DFT results

Within LAK on r2SCAN geometries, an In atom (bonded to 5 O; 4.00 Å from the defect) at interstitial H (charge -1; as a hydroxyl; nearest metals Zn at 2.4 Å, In at 2.6 Å, In at 2.6 Å, In at 2.9 Å and Zn at 3.2 Å) in low-density amorphous InGaZnO4 (4.75 g/cm³) (remark: such values missed their lab check, which had only other elements; a learned potential made the glass; it may ionize in a larger cell; metals trap two of the electrons, and in HSE06 such forms are almost never as stable as charge +1) is found to have a ¹¹⁵In C_Q of 149 MHz.